Task: estimate the transition-state theory on ωB97M-V//r2SCAN+rVV10 result for the reaction O-[C4H12NSi]* + Hf(NEtMe)4 → O-Hf(NEtMe)3* + [C4H12NSi]NEtMe (Hf(NEtMe)4 = tetrakis(ethylmethylamido)hafnium) at a full inhibitor layer of bis(dimethylamino)dimethylsilane (bound by SiMe2(NMe2)2 + H* → SiC4H12N* + C2H7N; 2.1 per nm²) on amorphous SiO2 with 4.1 OH/nm² (A = 1.45 nm², P = 10 Pa) (remark: not checked against measurements; an unconfirmed saddle; one patch of a glass that a learned potential made; the slab has a lower form; with estimated vibrations).
Answer: log k (base 10, k in s⁻¹) for the surface reaction from the adsorbed state at 250 °C -12.4

Q: What does HSE06 (relaxed in HSE06) give for a substitutional nitrogen impurity (N_O) in an amorphous oxide of In and Zn in the atomic ratio 1:2 (at an O position whose bonds measured 1.96 and 2.03 Å to Zn and 2.06 and 2.46 Å to In before the defect was created) (remark: a learned potential made the glass; not checked against measurements, and a related check on crystals missed; one site in one model)?
A: The reaction energy ΔE for V_O (charge 0) + ½N2 → filled site (charge -1) with EF at the conduction band minimum (negative if favourable) is 1.48 eV and the reaction energy ΔE for V_O (charge +2) + ½N2 → filled site (charge -1) with EF at the conduction band minimum (negative if favourable) is -0.46 eV.

Q: What does ωB97X-D3(BJ) give for gaseous SiH2(NsBu2)⁻ (singlet, anion of: (di-sec-butylamido)dihydridosilicon)?
A: The r(Si-H) (center to ligand) is 1.546 Å, the Si-N internuclear distance is 1.820 Å, the ∠H–Si–H is 93 °, the H-Si-N bond angle (min.) is 99 ° and the widest angle at silicon between Si–H and Si–N bonds is 101 °.

Q: What does RPBE//r2SCAN+rVV10 give for the reaction Hf* + 4 F* + 4 HBr(g) → Hf vacancy + HfBr4(g) + 4 HF(g) at a top Hf atom (originally bonded to 5 F and 1 O) on amorphous HfO2 with 6.7 F per nm² (1.19 nm² cell) (remark: r2SCAN+rVV10 missed its lab check on which materials etch; one patch of a glass that a learned potential made; the surface is metastable, as it has a lower form)?
A: The ΔE_overall per atom removed is 2.45 eV.

Q: What does RPBE give for Si substituting for Ti at the (011) twin boundary in C54 TiSi2 (one antisite atom per 1.13 nm², with a the shortest axis and c the longest) (remark: not checked against measurements; the fracture surfaces are metastable)?
A: The Rice-Wang change in work of separation per antisite atom, with the antisite atom at its most stable site on either fracture surface (negative = embrittling) is -2.44 eV.

Task: estimate the DFT-r2SCAN result for an oxygen vacancy adjacent to substitutional fluorine on the oxygen site in sinoite (disilicon dinitride oxide) (charge -1, atom: Si with 1 F at 1.77 Å, 3 N at 1.79 to 1.93 Å and 1 Si at 2.44 Å, 1.2 Å from the defect).
Answer: ground-state Bader charge of Si 2.55 e and shift in the QTAIM atomic charge of Si from its value in the defect-free crystal -0.58 e

Q: What does transition-state theory on r2SCAN+rVV10 (no better than guessing on published processes) give for the initial uptake of (cyclopentadienyl)tris(dimethylamido)hafnium after the inhibitor 3-hexyne (100 Pa; a full layer wherever it stays) on bare Cu(111) as against amorphous SiO2 with 4.1 × 10¹⁴ OH/cm² (precursor partial pressure 10 Pa) (remark: this method missed its lab check on sticking probabilities; first steps on ideal surfaces, not a film's selectivity; one patch of a glass that a learned potential made; the slab has a lower form; this approach missed its lab check on selectivity; uptake on Cu(111) is rough)?
A: The log10 of the Cu(111)/SiO2 uptake rate ratio at 250 °C is -14.2 and the log10 of the Cu(111)/SiO2 uptake rate ratio at 350 °C is -12.9.

Q: What does ωB97X-D3(BJ) give for the gas-phase ligand substitution of HfCl4 with SiH3N(CH3)2, giving Hf(N(CH3)2)Cl3 and releasing SiH3Cl?
A: The r_Hf–N (new bond in product 1) is 1.98 Å, the Hf-N Mayer BO (bond formed, product 1) is 1.20, the partial atomic charge (Hirshfeld) on Hf in product 1 is 0.66 e, the newly formed Si–Cl bond distance in product 2 is 2.05 Å, the Mayer bond index for the Si-Cl bond formed in the second product is 1.13 and the charge on the silicon centre in the second product by Hirshfeld partitioning is 0.34 e.

Task: estimate the r2SCAN+rVV10 result for TiO2 in the rutile structure with Ti partially replaced by In and Ta (2 and 2, respectively, in 8 formula units) (lowest arrangement found, stress-free, space group Ima2) (remark: not checked against measurements).
Answer: maximum deviation of oxygen from its ideal crystallographic position 0.16 Å

Q: What does ωB97X-D3(BJ) give for the gas-phase oxidative addition RhH(CO)3 + NH3 → RhH2(NH2)(CO)3?
A: The Rh partial charge in the first reactant (Hirshfeld scheme) is 0.07 e, the N–H bond length (reacting bond, second reactant) is 1.01 Å, the MBO of the reacting N–H bond in reactant 2 is 1.00 and the Hirshfeld charge at the N center of the second reactant is -0.33 e.

Q: What does HSE06 on r2SCAN geometries give for an In atom (neighbours O at 2.06, 2.09, 2.29 and 2.30 Å; H at 1.79 Å; nearest metal Zn at 3.14 Å; 1.79 Å from the defect) at an O vacancy holding one H (charge 0; as H on metal; the missing O was bonded to 4 In; nearest metals In at 2.1 Å, In at 2.1 Å, In at 2.6 Å, In at 2.6 Å and In at 2.9 Å) in amorphous InGaZnO_x (In/Ga/Zn molar ratio 3/1/1) (remark: not checked against measurements; a learned potential made the glass; it may ionize in a larger cell; this method's Ga and In couplings were 30 to 70% too small in two measured radicals; the isotropic part lacks core polarization; this form is never the stable one in HSE06)?
A: The ¹¹⁵In isotropic hyperfine coupling constant is 533 MHz, the smallest-magnitude principal value of the ¹¹⁵In hyperfine tensor is 515 MHz, the intermediate-magnitude principal value of the ¹¹⁵In hyperfine tensor is 516 MHz and the principal value of A(¹¹⁵In) with the largest magnitude is 566 MHz.

Q: What does optB88-vdW//r2SCAN+rVV10 give for tricarbonyl(trimethylenemethane)ruthenium adsorbed on a full inhibitor layer of acetylacetone (enol) (bound by Hacac + OH* → C5H7O2* + H2O; 3.0 per nm²) on hydroxylated monoclinic ZrO2(-111) facet bearing 4.5 bridging OH groups per square nanometer (1.33 nm² surface unit cell) (remark: not checked against measurements)?
A: The energy change on adsorption of the intact molecule (negative if bound) is -0.62 eV.